Computed values

* TiPt2S2Se4 (P-3m1), +2% equibiaxial strain in (0001), other strain components zero: vdW-DF-cx density of states within about 0.2 eV of the Fermi level 0.331 states/eV per atom, energy relative to the unstrained cell 9.073 meV/atom, mean in-plane stress, positive in tension 3.432 GPa
* palladium copper silicide PdCu2Si (I-4m2): WC density of states within about 0.2 eV of the Fermi level 0.391 states/eV per atom
* 6R-tantalum diselenide, -0.5% uniaxial deformation along [11-20]: r2SCAN+D3(BJ) density of states within about 0.2 eV of the Fermi level 0.597 states/eV per atom, energy relative to the unstrained cell 0.247 meV/atom, uniaxial stress, positive in tension -0.744 GPa
* LaReIn5 (P4/mmm): DFT-PBEsol density of states within about 0.2 eV of the Fermi level 0.531 states/eV per atom